Q: What does r2SCAN on r2SCAN+rVV10 geometries give for a surface Zr atom (bonded to 6 O, and to 2 F of the adsorbate; 0.4 Å below the adsorbate-free surface's top heavy atom) beside reacted XeF2 (split into Xe (on Zr) and 2 × F (on Zr)) on clean (-111)-oriented monoclinic ZrO2 surface (coverage 0.75 per nm²) (remark: other products may be lower)?
A: The ground-state Bader charge of Zr is 2.69 e and the net Bader charge of the core-ionized zirconium atom, core-hole charge included is 2.76 e.

Task: estimate the r²SCAN result for an oxygen vacancy defect (Vac_O) in HfZrO4 (#7) (polar orthorhombic phase, Hf and Zr in alternate (001) planes, charge -2, on the O site with 2 Hf at 2.13 to 2.25 Å and 2 Zr at 2.13 to 2.26 Å) (remark: the vacancy's electrons may be shared out unevenly).
Answer: q_Bader(Zr) for one atom 1.9 Å from the defect center 2.11 e, q_Bader(Zr) for one atom 2.0 Å from the defect center 2.03 e, q_Bader(Hf) for one atom 2.1 Å from the defect center 2.03 e, q_Bader(Hf) for one atom 2.2 Å from the defect center 2.20 e, q_Bader(O) for one atom 2.4 Å from the defect center -1.37 e and q_Bader(O) for one atom 2.5 Å from the defect center -1.33 e

Q: What does r2SCAN on r2SCAN+rVV10 geometries give for a Zr atom (in C6H20HfN3O3Zr; bonded to 3 O, and to 2 O of the surface) of the adsorbed product of the step Zr-O-H* + Hf(NMe2)4 → Zr-O-Hf(NMe2)3* + HNMe2 (earlier: ZrCl4 binds at O-H and loses Cl as HCl, then H2O replaces the grafted group's Cl with OH, releasing HCl (three times)) on silanol-terminated SiO2 (α-cristobalite, (101) face) with 4.9 single ≡Si–OH sites per nm² (coverage 0.61 per nm²) (remark: the product may have lower forms)?
A: The ground-state Bader charge of Zr is 2.62 e.

Task: estimate the r2SCAN on r2SCAN+rVV10 geometries result for a Zr atom (in C11H24N3Zr; bonded to 3 N and 5 C, and to O of the surface) of reacted ZrCp(NMe2)3 (turned into C11H24N3Zr (with H from the slab, on O)) on dimerized Si(100) (2×1) fully covered by OH/H pairs, one per dimer, with the OH groups in line along one side of the row (coverage 0.85 per nm²) (remark: other products may be lower; less sure, as electrons probably drifted into a level that the hole pulls down).
Answer: net Bader charge of the core-ionized zirconium atom, core-hole charge included 2.26 e and increase in the adsorbate's Bader electron population with the core hole (an overestimate of the charge transfer) 0.28